CaPtPdGe<sub>2</sub> (space group I-4m2); HSE; D(E) averaged from about 0.2 eV below to about 0.2 eV above E<sub>F</sub>: 0.424 states/eV per atom